First-principles data

[LDA] CaCo4P2 [P42/mnm]: density of states within about 0.4 eV of the Fermi level = 1.002 states/eV per atom
[GGA-PBEsol] In5AlAs3Sb3 [Pm], neutral In-on-As antisite (site 1 of 3), 24-atom cell, from the pure elements (remark: doubtful): formation energy = 1.42 eV
[MACE-MPA-0 (machine-learned potential)] MgAu6 [P4/mmm], v_Au^0 (8-fold site), Mg-rich limit, 28-atom supercell: formation energy = 0.55 eV
[SG4] RuOsTe4 [P2/m], (110) surface plane, 12.8 Å slab: ionization potential = 4.46 eV
[r²SCAN] UBiTe [P4/nmm], (100) surface plane, 4.3 Å slab: density of states within about 0.2 eV of the Fermi level = 0.436 states/eV per atom, spin polarisation near the Fermi level = 85.44 %, largest spin moment on one atom = 2.775 μB
[r2SCAN+D3(BJ)] Cu2SnCl6 [R3], Cd_Cu (site 2 of 2), 1 out of 8: net spin moment of the cell = 1 μB, largest spin moment on one atom = 0.216 μB
[LDA] Ti2V2GeSi [P4mm], neutral Ge-on-Ti antisite (next to 4 Ge and 1 Si), 24-atom cell: density of states within about 0.4 eV of the Fermi level = 0.677 states/eV per atom
[GGA-PBEsol] Au3In5Sb [Imm2], (010) surface plane, 13.9 Å slab: surface energy = 0.68 J/m2